r²SCAN gives orthorhombic SrCaSiO4 (Pnma, #62) a density of 3.49 g/cm³, an energy above competing phases of 7 meV/atom and a cohesive energy of 6.15 eV/atom. When SrCaSiO4 (α'L, Pna21) is measured, the density is 3.946 g/cm³ (X-ray density).
r²SCAN predicts that MoPt2-type VNi2 has a density of 8.40 g/cm³, an energy above competing phases of -11 meV/atom, a cohesive energy of 4.86 eV/atom and a states at Fermi level of 0.82 per eV per atom.
r²SCAN predicts that monoclinic Bi7GaV24O72 (bismuth gallium vanadium oxide) (C2, #5) has a density of 4.19 g/cm³, an energy above competing phases of 51 meV/atom and a cohesive energy of 5.50 eV/atom.
r²SCAN gives LiCo11Ga24 (I4/mmm) a density of 7.30 g/cm³, an energy above competing phases of 22 meV/atom, a cohesive energy of 3.57 eV/atom and a states at Fermi level of 0.47 per eV per atom.
r²SCAN+rVV10 gives monoclinic AgIn31Sn16S16 (silver indium tin sulfide) (P2, #3) a density of 5.22 g/cm³, an energy above competing phases of 95 meV/atom and a cohesive energy of 3.24 eV/atom.
r²SCAN+rVV10 predicts that rhombohedral Pb4P3 (lead phosphide) (R-3m, #166) has a density of 8.36 g/cm³, an energy above competing phases of 21 meV/atom, a cohesive energy of 3.31 eV/atom and a states at Fermi level of 0.31 per eV per atom.
r²SCAN predicts that cubic TlAl31N32 (thallium aluminum nitride) (P-43m, #215) has a density of 3.64 g/cm³, an energy above competing phases of 65 meV/atom and a cohesive energy of 5.68 eV/atom.
r²SCAN+D4 predicts that trigonal Li2TeCl6 (P-31m, #162) has a density of 2.78 g/cm³ and an energy above competing phases of 10 meV/atom.
r²SCAN predicts that orthorhombic ZnInAsTe (Pca21, #29) has a density of 5.57 g/cm³, an energy above competing phases of 14 meV/atom and a cohesive energy of 2.71 eV/atom.
r²SCAN+rVV10 gives CuZn2InSe4 (I-4) a density of 5.57 g/cm³, an energy above competing phases of 5 meV/atom and a cohesive energy of 3.30 eV/atom.
r²SCAN+rVV10 gives orthorhombic Sr3Rh2Sb3 (strontium rhodium antimonide) (Cmcm, #63) a density of 6.58 g/cm³, an energy above competing phases of 50 meV/atom, a cohesive energy of 4.15 eV/atom and a states at Fermi level of 0.58 per eV per atom.
r²SCAN gives hexagonal HfN (hafnium nitride) (P63/mmc, #194) (no spin) a density of 13.55 g/cm³, a cohesive energy of 7.34 eV/atom and a states at Fermi level of 0.167 per eV per atom. As measured, HfN (Fm-3m) has a cohesive energy of 8.04 eV per atom. As measured, HfN (fcc, Fm-3m) has a density of 13.84 g/cm³ (theoretical density).
r²SCAN gives orthorhombic SrHfO3 (Pnma, #62) a density of 7.64 g/cm³, an energy above competing phases of -49 meV/atom and a cohesive energy of 6.99 eV/atom. Experiment gives SrHfO3 (Pnma) a density of 7.6 g/cm³ (orthorhombic perovskite).
r²SCAN predicts that tetragonal Cr3GeN (P-421m, #113) has a density of 6.41 g/cm³, an energy above competing phases of 33 meV/atom, a cohesive energy of 4.14 eV/atom and a states at Fermi level of 0.47 per eV per atom.
r²SCAN+rVV10 gives triclinic Hg7Cd4PdTe8S4 (P1, #1) a density of 7.03 g/cm³, an energy above competing phases of 116 meV/atom and a cohesive energy of 2.25 eV/atom.
r²SCAN predicts that monoclinic Gd2Os3B5 (gadolinium osmium boride) (C2, #5) has a density of 11.24 g/cm³, an energy above competing phases of 7 meV/atom, a cohesive energy of 6.88 eV/atom and a states at Fermi level of 0.20 per eV per atom.
r²SCAN+rVV10 predicts that chalcopyrite CdGeP2 has a density of 4.62 g/cm³, an energy above competing phases of -23 meV/atom and a cohesive energy of 3.28 eV/atom. Experimentally, CdGeP2 (I-42d) has a density of 4.48 g/cm³ (chalcopyrite).
r²SCAN gives spinel CdGa2O4 (Fd-3m) a density of 6.57 g/cm³, an energy above competing phases of -12 meV/atom and a cohesive energy of 4.45 eV/atom. Experimentally, it has a density of 6.62 g/cm³ (spinel, X-ray density).
r²SCAN+rVV10 predicts that triclinic BC18O2F15 (P-1, #2) has a density of 2.13 g/cm³, an energy above competing phases of 392 meV/atom and a cohesive energy of 5.46 eV/atom.
r²SCAN predicts that M'-LuTaO4 has a density of 9.77 g/cm³, an energy above competing phases of -64 meV/atom and a cohesive energy of 7.47 eV/atom. Experiment gives LuTaO4 (phase not stated) a density of 9.75 g/cm³.
r²SCAN+rVV10 gives PbTiO3 (Amm2) a density of 8.12 g/cm³, an energy above competing phases of -36 meV/atom and a cohesive energy of 5.91 eV/atom. In the lab, PbTiO3 (macedonite, tetragonal perovskite, P4mm) shows a density of 7.82 g/cm³.
r²SCAN+rVV10 predicts that tetragonal MgHg2CdS4 (magnesium mercury cadmium sulfide) (I-42m, #121) has a density of 5.62 g/cm³, an energy above competing phases of 42 meV/atom and a cohesive energy of 2.82 eV/atom.
r²SCAN predicts that MgGa2SiN4 (Pmn21) has a density of 4.68 g/cm³, an energy above competing phases of 6 meV/atom and a cohesive energy of 4.89 eV/atom.
r²SCAN gives orthorhombic YbCl2 (ytterbium chloride) (Pbca, #61) a density of 5.44 g/cm³, an energy above competing phases of -20 meV/atom and a cohesive energy of 4.16 eV/atom. Experiment gives YbCl2 (Pbca) a density of 5.27 g/cm³.
r²SCAN predicts that hexagonal Hf2Fe3Si (hafnium iron silicide) (P63/mmc, #194) has a density of 10.80 g/cm³, an energy above competing phases of -13 meV/atom, a cohesive energy of 5.71 eV/atom and a states at Fermi level of 0.35 per eV per atom.
r²SCAN+rVV10 gives monoclinic Bi4TeS5 (P21/m, #11) a density of 6.95 g/cm³, an energy above competing phases of 30 meV/atom and a cohesive energy of 3.20 eV/atom.
r²SCAN gives orthorhombic ScHf44B90 (scandium hafnium boride) (Cmmm, #65) a density of 11.04 g/cm³, an energy above competing phases of -3 meV/atom, a cohesive energy of 7.30 eV/atom and a states at Fermi level of 0.08 per eV per atom.
r²SCAN+rVV10 predicts that triclinic FeV2Se5 (iron vanadium selenide) (P-1, #2) has a density of 5.81 g/cm³, an energy above competing phases of 46 meV/atom, a cohesive energy of 4.26 eV/atom and a states at Fermi level of 0.33 per eV per atom.
r²SCAN+rVV10 gives orthorhombic Ag2GeSeS2 (Cmc21, #36) a density of 5.17 g/cm³, an energy above competing phases of 19 meV/atom and a cohesive energy of 3.47 eV/atom.
r²SCAN+rVV10 gives monoclinic Ti7RuS24 (titanium ruthenium sulfide) (Cm, #8) a density of 3.35 g/cm³, an energy above competing phases of 55 meV/atom and a cohesive energy of 4.60 eV/atom.
r²SCAN predicts that OsGe32Si31 (P-43m) has a density of 4.12 g/cm³, an energy above competing phases of 68 meV/atom and a cohesive energy of 4.28 eV/atom.
r²SCAN gives hexagonal Hf-Ir-In compound Hf3Ir2In3 (P-62m, #189) a density of 13.37 g/cm³, an energy above competing phases of -54 meV/atom, a cohesive energy of 5.79 eV/atom and a states at Fermi level of 0.29 per eV per atom.